crystal	space group	functional	calculated smallest direct gap [eV]
CdCl₃	C2	DD-PBE0	5.912